BaIrRhP2 [I-4m2] | BLYP | calculated energy gap: 0.00 eV
Fe3Co4Ge2 [P-3m1] | DFT-r2SCAN | magnetic moment per atom: 1.62 μ_B/atom
Mg4AuSn [R-3m] | DFT-PBEsol | density of states within about 0.4 eV of the Fermi energy: 0.378 states/eV per atom
BaCuGa3 [I4mm], V_Cu^{0}, 25-atom supercell, elemental reference states | DFT-r2SCAN | defect formation enthalpy ΔHf: 0.76 eV
MnFe2ZnN [P4/mmm], Cd substituting for Fe, 1 in 12 | PBEsol+DMFT | largest persistent d-electron local moment in the paramagnet: 1.937 μ_B | maximum equal-time d-shell moment: 2.617 μ_B
In8Te3Se4S [P3m1], neutral Se vacancy (site 4 of 4), 48-atom cell | r2SCAN+D3(BJ) | avg. 1NN radial relaxation around the defect (+ outward, − inward): -0.441 Å | maximum host-atom displacement Δr_max: 0.442 Å
NiCu2(0001) surface [P-3m1], film thickness 18.4 Å | DFT (LDA) | density of states within about 0.2 eV of the Fermi energy: 0.604 states/eV per atom
TiAu8 [I4/mmm] | DFT-r2SCAN | density of states within about 0.4 eV of the Fermi energy: 0.651 states/eV per atom
Al2B4N5As [R3], V_N^{0} (site 2 of 3), simulation box of 48 atoms | TM | calculated maximum gap around the Fermi energy: 1.011 eV | calculated energy separation between the highest filled and lowest empty states: 0.059 eV
YAgSeTe [Cmm2], Y_i^{0}, 32-atom supercell, elemental reference states | N12 (remark: doubtful: it includes the strain energy of another functional's geometry) | defect formation enthalpy ΔHf: -0.39 eV
BiSb3S8 [Cm] | r2SCAN+D3(BJ) | alloy formation enthalpy from the C2/m parent compounds BiS2 and SbS2: 3.855 meV atom⁻¹
Ti4CrAlN2 [P-6m2] | DFT-PBEsol | bulk modulus B: 157 GPa
RbKAgP [P21/m], neutral Rb-on-Ag antisite, 32-atom cell | DSH | calculated maximum gap around the Fermi energy: 1.806 eV | calculated energy separation between the highest filled and lowest empty states: 1.806 eV
MoVS2Se2 [P-6m2] | DFT (LDA) | density of states within about 0.4 eV of the Fermi energy: 0.512 states/eV per atom | spin polarization near the Fermi level: -6.01 % | maximum atom-resolved spin moment: 0.423 μ_B
Al3N2As [P3m1], Li_i^{0}, simulation box of 36 atoms | mBEEF | density of states within about 0.4 eV of the Fermi energy: 0.097 states/eV per atom
Nb6RuAu [Pm-3], Co_Ru, substituted fraction x = 1/4 | DFT-PBEsol | density of states within about 0.4 eV of the Fermi energy: 0.895 states/eV per atom
Au2Sb(0001) surface [P63/mmc], film thickness 12.8 Å | r2SCAN+SOC | work function: 4.71 eV
Ba3In3Ga2 [P63/mmc], In_Ga^{0}, 32-atom supercell, elemental reference states | optPBE-vdW (remark: doubtful: it includes the strain energy of another functional's geometry) | defect formation enthalpy ΔHf: 0.03 eV
AgGaTe2 [R3m], (11-20) surface, 8.9 Å film | DFT-r2SCAN | electron affinity χ: 4.27 eV
LiNbO3-type zinc tin trioxide, Nb_Sn, 25% Nb substitution | DFT-r2SCAN | a-axis lattice constant: 5.273 Å | lattice parameter c: 14.10 Å | change in average atomic volume: 0.673 %
Sc3ZnN [Imma], V_N^{0}, 30-atom supercell, elemental reference states | DFT-r2SCAN | defect formation enthalpy ΔHf: 5.05 eV
ScZrPtPd(110) surface [F-43m], film thickness 4.6 Å | MS1 | density of states within about 0.2 eV of the Fermi energy: 0.810 states/eV per atom
B2 NiMn [Pm-3m], Fe_Mn, substituted fraction x = 1/16 | DFT-PBEsol | density of states within about 0.4 eV of the Fermi energy: 0.871 states/eV per atom | spin polarization near the Fermi level: -45.86 % | net spin magnetization integrated over the cell: 67.9 μ_B | maximum atom-resolved spin moment: 3.423 μ_B
Fe3Ni [R-3m] | PBEsol+DMFT | largest persistent d-electron local moment in the paramagnet: 2.061 μ_B | maximum equal-time d-shell moment: 2.492 μ_B